First-principles data

| Formula | Space group | Case | Functional | Remark | Result |
|---|---|---|---|---|---|
| B3 MgSe | - | - | r2SCAN+rVV10 | - | zero-frequency permittivity ε(0) used in polaron modelling 6.6; average LO phonon energy 43 meV |
| Zn2SeS | P-4m2, no. 115 | - | HSE06 | - | computed minimum direct energy gap 2.81 eV; computed E_g (with SOC) 2.71 eV |
| RhNiAs | P4/nmm, no. 129 | (111) surface plane | r2SCAN | on (111), C next to Rh, O to Ni | r2SCAN activation energy for dissociation of adsorbed CO2 1.14 eV; r2SCAN activation energy for CO2 dissociation from the gas phase 1.023 eV; CO2 dissociation TS energy (r2SCAN) 1.02 eV |
| RhBi7Ge8Te20 | P3m1, no. 156 | - | r2SCAN+D4 | - | ρ 7.03 g cm⁻³; decomposition energy (negative if stable) 79 meV/atom |
| Pt8Tm | I4/mmm, no. 139 | - | r2SCAN | 4f moments left out | net magnetic moment μ 0.00 μB/atom |
| Bi2SmO4Br | P4/mmm, no. 123 | Ni(Bi) | r2SCAN, against HSE06's band edges | 4f levels left out | E_C − E_D 1.89 eV; acceptor level position above E_v 1.26 eV; depth of the defect's deepest level from the nearer band edge 0.94 eV |
| NbNa2I6 | P321, no. 150 | - | r2SCAN+rVV10 | - | ρ 4.45 g cm⁻³; decomposition energy (negative if stable) 59 meV/atom; cohesive energy E_c 2.89 eV per atom |
| ZnCo3N | Pm-3m, no. 221 | - | r2SCAN | - | V/N 10.3 Å^3/atom |
| GaAg2BSe4 | I-4, no. 82 | - | G₀W₀@r2SCAN | - | one-shot GW band gap 2.06 eV |
| LaRh2Ga2 | P4/nmm | - | PBEsol | - | ρ 8.74 g cm⁻³; DOS at E_F 0.49 per eV per atom |
| SnCaSr | Pnma, no. 62 | - | HSE06 | - | computed minimum direct energy gap 0.67 eV |
| In2Au6Cu | P4_2/mnm, no. 136 | - | r2SCAN | - | V/N 17.6 Å^3/atom |